{"formula": "Al(OH)2Br·2H2O", "sg": "No. 15", "case": "mobile holes (h⁺)", "xc": "HSE06+SOC", "remark": "The holes are so heavy that they may hop rather than move in bands, which the calculation assumes", "Seebeck coefficient at 300 K (doping 1e+18 per cm³) [μV/K]": 755, "Seebeck coefficient at 300 K (doping 1e+19 per cm³) [μV/K]": 556, "Seebeck coefficient at 300 K (doping 1e+20 per cm³) [μV/K]": 359, "Seebeck coefficient at 300 K (doping 1e+21 per cm³) [μV/K]": 167}
{"formula": "Sn4GeSe5", "sg": "No. 79", "case": "n-type carriers", "xc": "HSE06+SOC", "Seebeck coefficient at 300 K (doping 1e+18 per cm³) [μV/K]": -432, "Seebeck coefficient at 300 K (doping 1e+19 per cm³) [μV/K]": -236, "Seebeck coefficient at 300 K (doping 1e+20 per cm³) [μV/K]": -73, "Seebeck coefficient at 300 K (doping 1e+21 per cm³) [μV/K]": -24}
{"formula": "cubic Hf3N4", "sg": "I-43d", "case": "electrons", "xc": "r2SCAN+SOC", "Seebeck coefficient at 300 K (doping 1e+18 per cm³) [μV/K]": -439, "Seebeck coefficient at 300 K (doping 1e+19 per cm³) [μV/K]": -245, "Seebeck coefficient at 300 K (doping 1e+20 per cm³) [μV/K]": -86, "Seebeck coefficient at 300 K (doping 1e+21 per cm³) [μV/K]": -22}
{"formula": "RhSnS", "sg": "P21/c", "case": "holes", "xc": "r2SCAN+SOC", "remark": "The undoped crystal's own electrons and holes change the coefficient by 10 μV/K or more up to 10¹⁸ per cm³ at 300 K, up to 10¹⁹ at 600 K and up to 10²⁰ at 900 K, and the second set's often at heavier doping and lower temperature too. Those values hang on the gap, and on giving electrons and holes the same relaxation time. r2SCAN usually makes a gap too narrow. HSE06 gives these bands a gap of 0.53 eV", "Seebeck coefficient at 300 K (doping 1e+18 per cm³) [μV/K]": 468, "Seebeck coefficient at 300 K (doping 1e+19 per cm³) [μV/K]": 331, "Seebeck coefficient at 300 K (doping 1e+20 per cm³) [μV/K]": 153, "Seebeck coefficient at 300 K (doping 1e+21 per cm³) [μV/K]": 38}